Computed values

Formula & Space group & Theory & Remark & Formation energy referenced to the P6̄2m phases of PdRuSi and PdPtSi [meV/atom] \\
\hline
Pd₃PtRu₂Si₃ & Amm2, orthorhombic & GGA-PBEsol & doubtful: the cell and its end members may not have kept one structure & -12.71 \\